First-principles data

Q: What does r²SCAN+U give for CuNbO3Cl [P-1]?
A: The quadrupole coupling size (Nb) is 66.7 MHz, the highest NQR line (Nb) is 11.0 MHz, the field gradient Vzz (Cl) is -11.5 ×10²¹ V/m², the field gradient's asymmetry (Cl) is 0.57, the quadrupole coupling size (Cl) is 22.7 MHz and the highest NQR line (Cl) is 12.0 MHz.

Q: What does DFT-r2SCAN give for FeBaLi3N3 [R-3, #148]?
A: The quadrupole coupling size (Ba) is 85.7 MHz, the highest NQR line (Ba) is 42.8 MHz, the field gradient Vzz (Fe) is -8.53 ×10²¹ V/m², the field gradient's asymmetry (Fe) is 0.00, the field gradient Vzz (N) is -1.67 ×10²¹ V/m² and the field gradient's asymmetry (N) is 0.20.

Q: What does DFT-r2SCAN give for La2InSbO7 [Imma]?
A: The quadrupole coupling size (Sb) is 159 MHz and the highest NQR line (Sb) is 47.1 MHz.

Task: estimate the DFT-r2SCAN result for CsGeB3O7 [Pna21, #33].
Answer: quadrupole coupling size (Ge) 28.2 MHz and highest NQR line (Ge) 4.48 MHz

Q: What does DFT-r2SCAN give for Bi3Al3Y10 [P-62m, #189]?
A: The quadrupole coupling size (Bi) is 253 MHz and the highest NQR line (Bi) is 42.0 MHz.

Task: estimate the DFT-r2SCAN result for ZnBa2Ge2O7 [P-421m, #113].
Answer: quadrupole coupling size (Zn) 12.9 MHz, highest NQR line (Zn) 3.87 MHz, field gradient Vzz (Ge) 8.75 ×10²¹ V/m², field gradient's asymmetry (Ge) 0.74, quadrupole coupling size (Ge) 41.5 MHz and highest NQR line (Ge) 6.60 MHz

Q: What does r²SCAN+U give for PaZrMoO6 [P-31c]?
A: The quadrupole coupling size (Mo) is 1.02 MHz, the highest NQR line (Mo) is 0.307 MHz, the field gradient Vzz (O) is 4.19 ×10²¹ V/m², the field gradient's asymmetry (O) is 0.39, the quadrupole coupling size (O) is 2.59 MHz and the highest NQR line (O) is 0.756 MHz.

Q: What does r²SCAN+rVV10 give for NbHfS4 [C2/m, #12]?
A: The quadrupole coupling size (Nb) is 39.9 MHz and the highest NQR line (Nb) is 6.54 MHz.

Task: estimate the r²SCAN+U result for V2AmCr2La3O12 [P2, #3].
Answer: quadrupole coupling size (V) 8.59 MHz and highest NQR line (V) 1.72 MHz

Task: estimate the r²SCAN+rVV10 result for MgCsSbTe3 [P21/m, #11].
Answer: quadrupole coupling size (Mg) 1.80 MHz, highest NQR line (Mg) 0.483 MHz, field gradient Vzz (Sb) -7.39 ×10²¹ V/m², field gradient's asymmetry (Sb) 0.11, quadrupole coupling size (Sb) 97.0 MHz and highest NQR line (Sb) 29.0 MHz

Task: estimate the DFT-r2SCAN result for CuSc2Sb [Amm2, #38].
Answer: quadrupole coupling size (Sb) 83.2 MHz and highest NQR line (Sb) 23.7 MHz

Q: What does r²SCAN+U give for LiCrVP4O14 [P1, #1]?
A: The quadrupole coupling size (Cr) is 6.93 MHz, the highest NQR line (Cr) is 3.77 MHz, the field gradient Vzz (V) is 6.63 ×10²¹ V/m², the field gradient's asymmetry (V) is 0.44, the quadrupole coupling size (V) is 8.34 MHz and the highest NQR line (V) is 1.75 MHz.

Task: estimate the DFT-r2SCAN result for TiAg3Y3S8 [R-3m, #166].
Answer: quadrupole coupling size (Ti) 0.340 MHz and highest NQR line (Ti) 0.073 MHz

Task: estimate the DFT-r2SCAN result for AgCrTi [P4/nmm, #129].
Answer: quadrupole coupling size (Cr) 1.95 MHz, highest NQR line (Cr) 0.976 MHz, field gradient Vzz (Ag) -1.17 ×10²¹ V/m² and field gradient's asymmetry (Ag) 0.00

Q: What does r²SCAN+rVV10 give for GdRbTe2 [R-3m, #166]?
A: The quadrupole coupling size (Gd) is 26.5 MHz, the highest NQR line (Gd) is 13.3 MHz, the field gradient Vzz (Te) is -0.31 ×10²¹ V/m² and the field gradient's asymmetry (Te) is 0.09.

Task: estimate the DFT-r2SCAN result for BaAsF10B [Pnma, #62].
Answer: quadrupole coupling size (B) 0.037 MHz, highest NQR line (B) 0.020 MHz, field gradient Vzz (As) -2.97 ×10²¹ V/m², field gradient's asymmetry (As) 0.03, quadrupole coupling size (As) 22.4 MHz and highest NQR line (As) 11.2 MHz